Calculated properties

## a shorted capacitor of wurtzite Al0.67Sc0.33N (0001) between Ti-ended TiN(111) electrodes, 8 cation planes thick, ordered alloy with zigzag chains of the rarer cation, rock-salt TiN strained to fit the film, abrupt single-domain model, polarized from bottom to top, with one added N atom in the layer of cation plane 6 from the bottom, one per 55 Å², neutral cell
LDA on r2SCAN+rVV10 geometries results
remark: not checked against measurements; the electrode is strained by up to 5.6%
formation energy of the added N (relative to N2 at 0 K, uncorrected): 1.80 eV

## short-circuited Pt(111)/wurtzite Al0.67Sc0.33N(0001)/Pt(111) capacitor, 8 cation planes thick, ordered alloy with zigzag chains of the rarer cation, fcc Pt strained to fit the film, abrupt single-domain model, polarized from bottom to top, with one added N atom in the layer of cation plane 3 from the bottom, one per 55 Å², neutral cell
r2SCAN+rVV10 results
remark: not checked against measurements
formation energy of the added N (relative to N2 at 0 K, uncorrected): 3.05 eV
number of electrons that the defect gives the bottom electrode's own atoms (Bader): -0.03
number of electrons that the defect gives the top electrode's own atoms (Bader): -0.04
Bader charge of the added N: -1.17 e